Ta₄MnB₅ (space group Cmcm) / DFT-r2SCAN / calculated band gap E_g: 0.00 eV
InGaS2 (space group P-6m2) / rev-vdW-DF2 / formation energy: -0.59 eV per atom